Computed values

δ-AuSn, palladium on the gold site, 1 in 16 by r2SCAN => substitution energy -0.77 eV
(10$\bar{1}$0)-oriented intermetallic MoPd$_5$ surface (space group P$\bar{6}$2m, no. 189), 8.3 Å film by PBEsol => WF 4.88 eV
hafnium gallium nitride (Hf$_6$Ga$_2$N) (space group P4/mmm, no. 123) by r2SCAN => unit-cell parameter a 4.360 Å, cell length c 8.576 Å, mass per unit volume 12.47 g/cm³, avg. NN distance r$_{NN}$ 2.565 Å, average Hf nearest-neighbor distance 2.469 Å
(100)-oriented intermetallic Ni$_2$AgSn surface (space group Ama2, no. 40), 8.8 Å film by WC => density of states within about 0.2 eV of the Fermi energy 0.768 states/eV per atom
tantalum phosphide (space group I4$_1$md, no. 109), manganese on the tantalum site, 1 in 18 by r2SCANh (remark: doubtful: the moment doesn't fit the electron count, so bands are partly filled on this k-mesh) => calculated energy of the lowest unoccupied state relative to the highest occupied state 0.000 eV, net spin magnetic moment per cell 2.25 Bohr magnetons, max. atomic spin moment m$_s$ 3.703 Bohr magnetons
Sc4Al3N7 (space group Cm), neutral Al vacancy (site 1 of 3), 42-atom cell by vdW-DF-cx => max. atomic spin moment m$_s$ 0.134 Bohr magnetons
(100)-oriented Fr$_2$AsOF$_5$ surface (space group I4mm, no. 107), 12.7 Å film by r2SCAN (remark: doubtful: the cell isn't fully relaxed) => ionization energy 6.07 eV
Ta2AlC MAX phase (space group P63/mmc), Be substituting for Al, 25% Be by r2SCAN => density of states within about 0.4 eV of the Fermi energy 0.340 states/eV per atom